Computed values

crystal	symmetry	system	method	remark	maximum zone-center phonon frequency (no LO-TO splitting) [cm⁻¹]
4H-metallic silver	P63/mmc, No. 194	+1.5% strain applied along the [1-100] axis	SCC-DFTB (tight binding)	without LO-TO splitting	105
AuSbSn2	P-3m1	-	PET-OMat-S (machine-learned potential)	without LO-TO splitting	107